Calculated properties

[transition-state theory on optB88-vdW//r²SCAN+rVV10] amorphous HfO2 with 6.7 OH per nm², carrying the product of Ru(dmbd)(CO)3 → Ru(dmbd)(CO)2* + CO, reaction Ru(dmbd)(CO)2* + H2 → RuH(CO)2(dmbd·H)*, 1.19 nm² cell, gas at 10 Pa (remark: not checked against measurements; one patch of a glass that a learned potential made; the precursor's own reaction is doubtful): log10 of the rate constant from the adsorbed state in s⁻¹ at 250 °C = -3.8